- one H2O molecule on free-standing monolayer h-BN with a four-atom hole (one N and its three neighbours) whose 6 rim atoms each carry one H, in its physisorption well: HSE06-D3(BJ) on r²SCAN+rVV10 geometries computed gap between the highest occupied and lowest unoccupied states at Γ for a sheet supercell of 74 atoms 5.32 eV